First-principles data

When a Si monovacancy near the interface between Si₂N₂O and Si(001) (2.3 Å into the Si from interface 1, at a site bonded to 4 Si) is calculated with HSE (remark: one site in one model; a nearby site is lower; a lower state of another sort isn't counted; includes a wider rearrangement of the stack; this method missed its lab check), the effective electron correlation energy, U_eff, of the defect in charge state 0 is 1.00 eV.

When the fluorine–zirconium complex (F_O–Zr_Y) in cubic yttrium oxide [#206] (charge +1, spin 1/2, on the Y site with 6 O at a mean 2.28 Å, about C1 symmetry, nucleus: O with 4 Y at 2.24 to 2.31 Å, 4.19 Å from the atom with the most spin) is calculated with HSE, the ¹⁷O HFC principal value A_ii (lowest in magnitude) is -5.96 MHz, the ¹⁷O HFC principal value A_ii (second largest in magnitude) is -6.08 MHz, the principal component of A(¹⁷O) with the largest absolute value is -14.5 MHz and the A_iso^core(¹⁷O) is 1.95 MHz.

We ran ωB97M-V/C-PCM//B3LYP-D4 on the reaction SiF₃-SiH₂SiH₃ + HF₂⁻ (Si-Si cleavage, aqueous, Si cluster model) (3 additional explicit H₂O, etchant at 1 mol L⁻¹, alternative pathway (associative) rather than the lowest found) (remark: this method missed its lab check; rough, as a constrained structure stands in for a saddle) and found that its largest free energy barrier at 25 °C measured from the reactants or any preceding minimum is 62.1 kJ/mol.

We ran rev-vdW-DF2 on inward diffusion of O at the W(100) surface (1.2 O atoms/nm², from its most stable site on the surface to that up to 2.15 Å deep) (remark: this method missed its lab check) and found that its overall ΔE‡ (no ZPE correction) is 4.66 eV, its ZPE correction to the activation energy is 0.01 eV and its pre-exp. factor (300 °C) is 3.3e+12 s⁻¹.

When Ta on Hf's site next to interstitial H in HfZrO4 [Pc] (polar orthorhombic phase, Hf and Zr in alternate (001) planes, charge -1, spin 1/2, about C1 symmetry, nucleus: Hf with 7 O at 2.09 to 2.33 Å and 1 H at 2.44 Å, 3.43 Å from the atom with the most spin) is calculated with PBEsol on HSE06 geometries (remark: hardly checked against measurements for such a metal; the isotropic part lacks core polarization), the isotropic hyperfine coupling constant of ¹⁷⁷Hf is 5.28 MHz and the axial part (A∥ − A_iso)/2 of the ¹⁷⁷Hf hyperfine tensor is 2.50 MHz.

When gaseous PMe2(NEt2) (name: (diethylamino)dimethylphosphine) is calculated with G0W0@ωB97X-D3(BJ)//ωB97X-D3(BJ), the binding energy of occupied level 1 counted down from the HOMO, degenerate levels counted once is 8.3 eV, the binding energy of occupied level 2 counted down from the HOMO, degenerate levels counted once is 8.5 eV, the binding energy of occupied level 3 counted down from the HOMO, degenerate levels counted once is 11.8 eV, the binding energy of occupied level 4 counted down from the HOMO, degenerate levels counted once is 11.8 eV, the binding energy of occupied level 5 counted down from the HOMO, degenerate levels counted once is 12.3 eV and the binding energy of occupied level 6 counted down from the HOMO, degenerate levels counted once is 13.0 eV.

When a Zn atom (bonded to 4 O; 3.28 Å from the defect) at interstitial H (charge -1; as a hydroxyl; nearest metals Zn at 2.2 Å, Zn at 2.4 Å, Ga at 2.5 Å, Ga at 3.0 Å and Ga at 3.0 Å) in non-crystalline Ga-Zn oxide of metal composition Ga:Zn = 1:1 is calculated with LAK on r2SCAN geometries (remark: such values missed their lab check; a learned potential made the glass; metals trap two of the electrons; includes a lasting rearrangement of the glass), the QCC C_Q for Zn-67 is 26.1 MHz.

When the carbon–zirconium complex (C_O–Zr_Hf) in m-hafnium oxide (charge +1, spin 1/2, on the O site with 3 Hf at a mean 2.08 Å, about C1 symmetry, nucleus: Zr with 6 O at 2.08 to 2.22 Å and 1 C at 2.14 Å, part of the defect, 2.14 Å from the atom with the most spin) is calculated with HSE, the f-projected spin magnetization within the atom's PAW sphere is 0.001 electrons.

We ran HSE06 on r2SCAN geometries on a Ga atom (bonded to 4 O at 1.80 to 1.88 Å) (the lower in coupling of 2 such) in non-crystalline Ga-Zn oxide of metal composition Ga:Zn = 1:2 (defect-free, melt-quenched sample 3) (remark: such values missed their lab check; a learned potential made the glass) and found that its ⁷¹Ga QCC (C_Q) is -13.1 MHz.

We ran ωB97M-V//ωB97X-D3(BJ) on the protolytic elimination of HCl from MoO₂Cl₂ + HBr to form MoO₂BrCl in the gas phase and found that its κ_Eckart (highest TS, 100 °C) is 1.2, its κ_Eckart (highest TS, 200 °C) is 1.1, its κ_Eckart (highest TS, 300 °C) is 1.1 and its κ_Eckart (highest TS, 400 °C) is 1.1.

When GaN(0001) with 1.0 × 10¹⁴ HF/cm² adsorbed on an initial termination of 75% Ga–NH₂ and 25% Ga–NH₃ (in-plane supercell area: 1.05 nm2) is calculated with rev-vdW-DF2//r2SCAN+rVV10 (remark: the polar slab has an unscreened field), the vacuum level shift relative to the unmodified surface, referenced to the electrostatic potential deep in the slab is -0.14 eV.

We ran RPBE//rev-vdW-DF2 on bond scission HCHO* → CH₂* + O* on Mo(110) bearing 1.1 coadsorbed toluene per nm² (periodic surface cell of 1.75 square nanometres) (remark: not checked against measurements) and found that its reaction energy E_rxn, non-interacting separate adsorbates is -1.45 eV.

When an O atom (neighbours Ga at 1.95 Å (which has 5 O), In at 2.18 Å (6 O), In at 2.18 Å (6 O), In at 2.32 Å (5 O)) in a-InGaZnO (In:Ga:Zn = 2:3:1) (defect-free, melt-quenched sample 4) is calculated with r2SCAN ΔSCF (remark: not checked against measurements; a learned potential made the glass), the O 1s BE shift vs. mean O BE of the defect-free film is -0.53 eV.

We ran LAK on r2SCAN geometries on an H atom (of a hydroxyl; nearest O at 0.973 and 1.85 Å; its O has Ga at 1.89 Å (which has 5 O), In at 2.27 Å (5 O)) at interstitial H (charge -1; as a hydroxyl; nearest metals Ga at 2.4 Å, Ga at 2.5 Å, In at 2.6 Å, In at 2.7 Å and Zn at 3.2 Å) in a-InGaZnO (In:Ga:Zn = 3:1:2) (remark: such values missed their lab check, which had only other elements; a learned potential made the glass; it may ionize in a larger cell; metals trap two of the electrons, and in HSE06 such forms are almost never as stable as charge +1) and found that its quadrupolar coupling C_Q(²H) is 0.261 MHz and its quadrupolar asymmetry is 0.09.

When Ru₆₀Mo₁₅N₂₅ in amorphous form (liquid-quenched) is calculated with GGA-PBEsol (remark: a learned potential made the glass), the typical Mo–Mo nearest-neighbor distance is 2.89 Å, the typical nearest-neighbour distance from Mo to N is 2.02 Å, the typical nearest-neighbour distance from Mo to Ru is 2.60 Å, the typical N–N nearest-neighbor distance is 2.72 Å, the typical nearest-neighbour distance from N to Ru is 1.97 Å and the typical Ru–Ru nearest-neighbor distance is 2.55 Å.

When the dissociation step Rh(CH₂CHCH₂)(CO)₂(ad) → Rh(CH₂CHCH₂)(CO)(ad) + CO(ad) on Al/Rh-terminated RhAl(110) precovered with 15.8 × 10¹⁴ Rh atoms/cm² (periodic surface cell of 1.01 square nanometres) is calculated with harmonic transition-state theory on r2SCAN+rVV10//rev-vdW-DF2 (remark: the same calculation in rev-vdW-DF2 missed its lab check on clean surfaces' barriers; it may split as it lands; may be too fast, as any rise to the separated fragments isn't counted), the log10 of the rate constant of the forward reaction in s⁻¹ at 200 °C is 11.7, the log10 of the rate constant of the forward reaction in s⁻¹ at 300 °C is 12.0 and the log10 of the rate constant of the forward reaction in s⁻¹ at 400 °C is 12.2.

When zinc-blende-type ZnO alloyed with Na and Al at cation fractions of 25% and 25%, respectively (fully relaxed Zn₂₄Na₁₂Al₁₂O₄₈ supercell, one special quasi-random structure) is calculated with r2SCAN+rVV10, the effective coordination of Zn atoms is 3.6, the average bond length of Zn is 1.956 Å, the effective coordination of Al atoms is 3.9, the average bond length of Al is 1.783 Å, the effective coordination of Na atoms is 3.9 and the average bond length of Na is 2.184 Å.

We ran r²SCAN on hexagonal hafnium [#194] (shear plane (0001), shear direction [21̄1̄0], remaining stresses zero) and found that its deformation energy (1.4% strain in shear) is 0.8 meV/atom, its deformation energy (3.5% strain in shear) is 5.3 meV/atom, its deformation energy (7% strain in shear) is 20.7 meV/atom, its deformation energy (10.5% strain in shear) is 44.6 meV/atom, its deformation energy (14% strain in shear) is 74.2 meV/atom and its deformation energy (17.5% strain in shear) is 106.8 meV/atom.

We ran HSE on the zinc–cobalt complex (Zn_Si–Coᵢ) in silicon (charge -1, spin 1, about C3v symmetry, nucleus: Si with 4 Si at 2.34 to 2.37 Å, 4.44 Å from the atom with the most spin, mean of 6 alike) and found that its atomic spin population (Voronoi partitioning) is 0.007 electrons, its local s-channel spin population (PAW-sphere projection) is 0.001 electrons and its l = 1 component of the spin population in the atom's PAW sphere is 0.002 electrons.

When Au on Si's site in 4H-SiC [P63mc] (4H polytype, charge 0, spin 3/2, on the hexagonal site of Si, about C3v symmetry, nucleus: C with 4 Si at 1.87 to 1.89 Å, 4.8 Å from the atom with the most spin, mean of 3 alike) is calculated with HSE, the smallest-magnitude principal value of the ¹³C hyperfine tensor is 2.97 MHz, the ¹³C hyperfine tensor eigenvalue with the second-largest absolute value is 3.02 MHz, the largest-magnitude principal component of the carbon-13 HFC tensor is 6.00 MHz and the core-polarization contribution to the ¹³C isotropic hyperfine coupling constant is -0.91 MHz.

When an O atom (bonded to 3 Ga; 2.61 Å from the defect) at an O vacancy with one H 2.9 Å away (charge -1; as H on metal; the missing O was bonded to 3 Ga; the metals nearest to the vacant site are Ga at 1.3 Å, Ga at 1.6 Å, Ga at 2.6 Å, Ga at 3.5 Å and Ga at 3.5 Å) in amorphous-phase Ga₂O₃ is calculated with r²SCAN (remark: such values missed their lab check; a learned potential made the glass; metals trap two of the electrons), the oxygen-17 quadrupolar coupling C_Q is 6.40 MHz and the quadrupolar asymmetry is 0.39.

We ran HSE06-D3(BJ)//r2SCAN+rVV10 on the reaction O-H* + O-Ti(C5H5)(NMe2)2* → (O)2Ti(C5H5)(NMe2)* + HNMe2 (later ligand exchange; following O-H* + TiCp(NMe2)3 → O-Ti(C5H5)(NMe2)2* + HNMe2; the grafted Ti is bonded to one O of the surface) on a-SiO₂ at a surface coverage of 4.1 OH/nm² (computational cell spanning 1.45 nm^2) (remark: one patch of a glass that a learned potential made) and found that its computed thin-slab E_g including surface states prior to reaction is 4.05 eV, its vacuum-referenced highest occupied level of the unreacted slab is -5.74 eV, its E_LUMO − E_vac of the slab before reaction is -1.69 eV, its computed E_LUMO − E_HOMO of the thin slab after the step (surface states counted, any volatile product removed) is 4.49 eV, its slab HOMO energy vs. vacuum after reaction (any gas-phase product removed) is -6.19 eV and its vacuum-referenced LUMO level of the slab after the step and desorption of any gaseous product is -1.70 eV.

When an In atom (bonded to 5 O; 3.56 Å from the defect) at an O vacancy holding two H (charge 0; as two H on metals; the missing O was bonded to 2 In and 2 Zn; nearest metals In at 2.1 Å, Zn at 2.2 Å, Zn at 2.4 Å, In at 2.8 Å and Zn at 3.0 Å) in non-crystalline In-Zn oxide of metal composition In:Zn = 1:2 is calculated with r²SCAN (remark: not checked against measurements; a learned potential made the glass; includes a lasting rearrangement of the glass; with the core hole its sign may differ), the initial-state contribution to the In 1s binding energy shift from the average over In atoms in the defect-free film is -0.18 eV and the defect-induced initial-state shift in the In 1s binding energy of the same atom is 0.10 eV.

When the product complex of the gas-phase protolysis Ti(N(CH3)2)2Cl2 + HCl → Ti(N(CH3)2)Cl3 + HN(CH3)2 (spin multiplicity 1) is calculated with ωB97X-D3(BJ), the H-N bond distance (bond that forms during the reaction) is 1.02 Å and the Mayer bond order of the new H–N bond made by the reaction is 0.94.

When a Ga atom (neighbours O at 1.87, 1.95, 2.00 and 2.02 Å; H at 1.69 Å; nearest metal Ga at 2.99 Å; 1.69 Å from the defect) at an O vacancy holding two H (charge 0; as two H on metals; the missing O was bonded to 2 Ga and 1 Zn; nearest metals Ga at 1.7 Å, Ga at 1.9 Å, Zn at 2.0 Å, Ga at 3.0 Å and Ga at 3.2 Å) in non-crystalline Ga-Zn oxide of metal composition Ga:Zn = 5:1 is calculated with r²SCAN (remark: not checked against measurements; a learned potential made the glass; with the core hole its sign may differ), the initial-state contribution to the Ga 1s binding energy shift from the average over Ga atoms in the defect-free film is -0.14 eV and the defect-induced initial-state shift in the Ga 1s binding energy of the same atom is -0.13 eV.

When substitutional Zr on the Ta site in amorphous Ta₇₅Si₂₅ (mean across local environments, one per site) is calculated with r²SCAN (remark: a learned potential made the glass), the electrons lost by Zr according to Bader charge analysis is 1.05 e, the atoms-in-molecules (AIM) volume of Zr is 14.1 Å3, the magnetic moment of Zr is 0 Bohr magnetons and the nearest-neighbor distance of Zr is 2.58 Å.

We ran HSE on a substitutional copper impurity at the indium site in cubic ordered In₀.₂₅Al₀.₇₅P [#215] (alloy with ordered site occupancies) (remark: this method missed its lab check on levels) and found that its zero-phonon line energy E_ZPL for capture of a hole by the defect with charge -2 is 1.21 eV, its reorganisation energy λ for hole capture by a centre of charge -2 is 0.20 eV, its mean energy of the phonons coupled to hole capture by a centre of charge -2 is 35 meV, its S (Huang–Rhys, lower bound) for h⁺ capture at q = -2 is 5.7, its classical barrier for nonradiative hole capture in charge state -2 is 1.29 eV and its PL peak position for radiative hole capture by the -2 charge state is 1.02 eV.

We ran r2SCAN on HSE06 geometries on O on C's site next to S on C's site in C [Fd-3m] (charge +1, spin 1/2, about Cs symmetry, nucleus: C with 4 C at 1.53 to 1.55 Å, 2.34 Å from the atom with the most spin) (remark: in a test radical the isotropic part was over 25% off the all-electron value) and found that its isotropic ¹³C hyperfine coupling constant is 22.6 MHz and its b(¹³C) (where A∥ = a + 2b) is 2.62 MHz.

We ran GGA-PBEsol on wurtzite ZnO with Mn on 4.17% of the cation sites (stress-free, one quasi-random Zn46Mn2O48 cell, uniform polarization reversal through the layered hexagonal structure) (remark: not checked against measurements; a structure has almost no gap, so the k-mesh may be too coarse) and found that its polarisation switching barrier is 115.9 meV per formula unit and its energy of the switched state relative to the initial state, with the dopant sites unchanged is 0.0 meV per formula unit.

We ran HSE06 (partly with r2SCAN force constants) + T-matrix on a substitutional gadolinium impurity at the aluminum site in sapphire (alumina) (charge-neutral) (remark: not checked against measurements) and found that its lowest phonon scattering resonance frequency (sharp or broad) from phase-shift analysis is 2.9 THz.

When the aqueous cleavage of the Si-Si bond of Si(OH)3-SiH2PH2 (a cluster model of phosphorus-doped silicon) by HF (microsolvated by 3 extra waters, 1 mol/L etchant, associative route) is calculated with ωB97M-V/C-PCM//B3LYP-D4 (remark: this method missed its lab check), the ΔG_RC relative to isolated reactants (T = 25 °C) is 21.8 kJ/mol, the Gibbs energy of activation Δ‡G for TS1 measured from the isolated reactants (formation of the Si-F bond, 25 °C) is 57.8 kJ/mol, the G(first intermediate, adduct) − G(separated reactants) at 25 °C is 38.4 kJ/mol, the Gibbs energy change from the separated reactants to transition state 2 (Si–Si bond scission) at 25 °C is 79.5 kJ/mol, the free energy of intermediate 2, with the bond cleaved and a new group on the centre, relative to the isolated reactants at 25 °C is 61.1 kJ/mol and the free energy of the third activated complex (H transfer) relative to the sum of the individual reactant free energies at 25 °C is 60.9 kJ/mol.

When the hafnium–magnesium complex (Hf_Si–Mg_Si) in beta-silicon nitride (charge -1, spin 1/2, about Cs symmetry, nucleus: Mg with 4 N at 1.90 to 2.01 Å, part of the defect, 2.01 Å from the atom with the most spin) is calculated with r2SCAN on HSE06 geometries (remark: the isotropic part lacks core polarization), the ²⁵Mg isotropic hyperfine coupling constant is 2.60 MHz and the axial component b of the ²⁵Mg hyperfine tensor (A_∥ = A_iso + 2b) is -0.15 MHz.